First-principles data

We ran r²SCAN+rVV10 on triclinic LaLu3S8 in P1, triclinic and found that its hole mass (harmonic mean over directions) is 1.028 m_e.
We ran HISS on monoclinic Mg6Ga3Si2Ge in C2, monoclinic and found that its volume is 19.4 Å³/atom.
We ran DFT (PBEsol) on rhombohedral Ca2Ni3Au in R-3m, rhombohedral and found that its formation energy is -0.32 eV/atom.
When hexagonal SrPt3Ga2 in P6/mmm, hexagonal is calculated with r2SCAN meta-GGA, the formation energy is -0.95 eV/atom.
We ran HSE06 hybrid DFT on MgMoN2 in P63/mmc (+4.5% biaxial strain in the (10-10) plane) and found that its calculated band gap is 1.32 eV.
We ran SCAN on Zr2S in P63/mmc and found that its density of states within about 0.2 eV of the Fermi level is 0.391 states/eV per atom.
When tetragonal RbK2ReO4 in I-4, tetragonal (+1.6% biaxial strain in (001), no Poisson relaxation) is calculated with HSE06 hybrid DFT, the lowest optical phonon at the zone centre (negative if imaginary) is 67.93 cm⁻¹.
When monoclinic calcium metavanadate (CaV2O6) in C2/m, monoclinic (-0.5% [001] uniaxial strain) is calculated with vdW-DF2, the volume is 15.0 Å³/atom.
When TaMoRu3Ir3 in P-6m2 is calculated with DFT (PBEsol), the elastic constant C33 is 663.7 GPa, the elastic constant C44 is 183.3 GPa, the Poisson's ratio (Hill average) is 0.260, the longitudinal speed of sound in a polycrystal is 5.969 km/s, the transverse speed of sound in a polycrystal is 3.400 km/s and the elastic Debye temperature is 464.4 K.
We ran HSEsol on Ti2NiAu in P4mm (-2.4% biaxial strain in the (100) plane) and found that its volume is 14.3 Å³/atom.
When hexagonal TaSiC2 in P63mc, hexagonal is calculated with r2SCAN meta-GGA, the density is 7.859 g/cm³, the mean distance to the nearest neighbour is 1.961 Å, the lattice constant a is 3.218 Å, the lattice constant c is 10.98 Å and the mean distance from the Ta site to its 4 nearest neighbours is 2.079 Å.
When monoclinic Cs2SnGeF2Br4 in Pm, monoclinic is calculated with DFT (PBEsol), the formation energy is -1.70 eV/atom.
We ran vdW-DF-cx on tetragonal HfTiMnAu in P4mm, tetragonal and found that its density of states within about 0.2 eV of the Fermi level is 0.798 states/eV per atom and its mean Fermi velocity is 3.423 10⁵ m/s.
We ran PET-OMat-S (machine-learned potential) on ZnV2O6 in C2 (-1.5% biaxial strain in the (100) plane) and found that its volume is 14.0 Å³/atom.
We ran vdW-DF2 on tetragonal Pd2PtSn in P4/mmm, tetragonal (-4.5% (001) biaxial strain) and found that its lowest optical phonon at the zone centre (negative if imaginary) is 52.26 cm⁻¹.
When orthorhombic YNi4Si in Cmmm, orthorhombic is calculated with HSE06 hybrid DFT, the lowest optical phonon at the zone centre (negative if imaginary) is 103.7 cm⁻¹.
We ran r2SCAN meta-GGA on orthorhombic Sc4Se3O4 in Amm2, orthorhombic and found that its formation energy is -2.91 eV/atom.
We ran optB86b-vdW on rhombohedral Cd2Mg5O7 in R3m, rhombohedral and found that its calculated smallest direct gap is 1.086 eV.
When rhombohedral Mg2STe in R3m, rhombohedral (+1.5% (0001) biaxial strain) is calculated with TASK, the calculated band gap is 3.74 eV.
When orthorhombic HfTiNi2W2 in Imm2, orthorhombic is calculated with HSE06 hybrid DFT, the volume is 15.4 Å³/atom.
We ran HSE06 hybrid DFT on monoclinic MgZnGe2As4 in Pc, monoclinic and found that its calculated band gap is 1.21 eV.
We ran r2SCAN meta-GGA on trigonal Mn2SnNi9 in P-3m1, trigonal and found that its net magnetic moment is 0.99 μB/atom.
We ran r2SCAN meta-GGA on rhombohedral YAuOS in R-3m, rhombohedral and found that its lowest optical phonon at the zone centre (negative if imaginary) is -68.93 cm⁻¹.
We ran MS2 on tetragonal InBN2 in P-4m2, tetragonal (pressurized to 4.5 GPa) and found that its calculated band gap is 1.00 eV.
We ran DFT (PBEsol) on monoclinic Mg2CdSc6In3 in C2/m, monoclinic (+1.2% (100) biaxial strain) and found that its density of states within about 0.4 eV of the Fermi level is 0.891 states/eV per atom, its energy relative to the unstrained cell is 1.949 meV/atom and its mean in-plane stress, positive in tension is 1.002 GPa.
We ran DFT (PBEsol) on tetragonal Pb2AlNbO6 in I4/m, tetragonal and found that its mean electron effective mass is 0.56 m_e.
When orthorhombic CoNiAgIr in Pmm2, orthorhombic (+0.5% [010] uniaxial strain) is calculated with r2SCAN meta-GGA, the volume is 13.7 Å³/atom.
When tetragonal MgCdHg2Te4 in P-42m, tetragonal is calculated with HISS, the calculated band gap is 1.41 eV.
We ran r²SCAN+D3(BJ)-ATM on monoclinic CaCdZnS3 in Cm, monoclinic and found that its mean electron effective mass is 0.26 m_e.
We ran r2SCAN meta-GGA on rhombohedral In4PAsSb2 in R3m, rhombohedral (pressurized to 1.5 GPa) and found that its calculated band gap is 0.00 eV.
We ran vdW-DF2 on monoclinic bismuth vanadate (BiVO4) in C2, monoclinic and found that its median energy of the optical transitions is 6.171 eV.
When NaLiAu2F8 in C2/m (+1.2% biaxial strain in the (001) plane) is calculated with SevenNet-0 (machine-learned potential), the lowest optical phonon at the zone centre (negative if imaginary) is -37.58 cm⁻¹.